Calculated properties

DFT-PBEsol gives SnGeCSi9 (Cm, No. 8) an enthalpy of formation of 0.2 eV per atom. DFT-PBE predicts that BaSrTi2O6 (Cm) (remark: doubtful: it includes the strain energy of another functional's geometry) has an enthalpy of formation of -3.1 eV per atom. DFT-PBEsol predicts that rock-salt ZrN (Fm-3m) (remark: doubtful: it includes the strain energy of another functional's geometry) has an enthalpy of formation of -2.0 eV per atom. As measured, it has a formation enthalpy of -365.5 kJ/mol (298 K). LAK predicts that WSnTe2Se2 (P-1, No. 2) (remark: doubtful: it includes the strain energy of another functional's geometry) has an enthalpy of formation of -0.1 eV per atom. MACE-MPA-0 (machine-learned potential) gives Ca4Se3O (Pm-3m, No. 221) an enthalpy of formation of -2.0 eV per atom. DFT-PBE gives WMoGe2Si2 (Cmmm, No. 65) an enthalpy of formation of -0.2 eV per atom. DFT (LDA) predicts that HfZr3N4 (Imm2, No. 44) (remark: doubtful: it includes the strain energy of another functional's geometry) has an enthalpy of formation of -2.4 eV per atom. WC predicts that low-cristobalite aluminum phosphate (C2221, No. 20) (remark: doubtful: it includes the strain energy of another functional's geometry) has an enthalpy of formation of -2.7 eV per atom. Experiment gives AlPO4 (berlinite, P3121) a formation enthalpy of -1733.4 kJ/mol (298.15 K). DFT-r2SCAN predicts that SnC3Si20 (P3m1, No. 156) (remark: doubtful: it includes the strain energy of another functional's geometry) has an enthalpy of formation of 0.2 eV per atom. PET-OMAD-S (machine-learned potential) predicts that Cd6Se3TeS2 (Cm, No. 8) has an enthalpy of formation of -0.5 eV per atom. PW91 gives CaMg4Y (P-6m2, No. 187) (remark: doubtful: it includes the strain energy of another functional's geometry) an enthalpy of formation of -0.1 eV per atom. DFT-r2SCAN predicts that WMo2Si6 (C222, No. 21) has an enthalpy of formation of -0.4 eV per atom. DFT-PBEsol gives a two-dimensional crystal of As2Sb2SeTeS4 an enthalpy of formation of -0.1 eV per atom. revPBE gives tetragonal sodium thiophosphate (remark: doubtful: it includes the strain energy of another functional's geometry) an enthalpy of formation of -0.8 eV per atom. BLYP gives SnGeSTe (Cm, No. 8) (remark: doubtful: it includes the strain energy of another functional's geometry) an enthalpy of formation of -0.2 eV per atom. PBE+D3(BJ) gives a two-dimensional crystal of LiAuI4 (P21/c, No. 14) (layer count 1) an enthalpy of formation of -0.6 eV per atom. PBE+D3(BJ) gives a two-dimensional crystal of BiSbSe3 (R3m, No. 160) (layer count 1) an enthalpy of formation of -0.3 eV per atom. PET-MAD-S 1.6 (machine-learned potential) predicts that Na2HgSn (F-43m) has an enthalpy of formation of -0.3 eV per atom. PBE+D3(BJ) gives Fe2STe (P21/m, No. 11) (remark: doubtful) an enthalpy of formation of -0.3 eV per atom. DFT-PBE gives CuPt-ordered InAlP2 (R3m, No. 160) an enthalpy of formation of -0.4 eV per atom. DFT-PBE predicts that Ti2Sb (I4/mmm, No. 139) has an enthalpy of formation of -0.5 eV per atom. PET-OMat-S (machine-learned potential) predicts that PdPt3GeSi3 (Pm) has an enthalpy of formation of -0.6 eV per atom. optB86b-vdW gives WMoO6 (Pmc21, No. 26) (remark: doubtful: it includes the strain energy of another functional's geometry) an enthalpy of formation of -2.2 eV per atom. DFT-r2SCAN gives lutetium niobate (P2/c, No. 13) an enthalpy of formation of -3.5 eV per atom.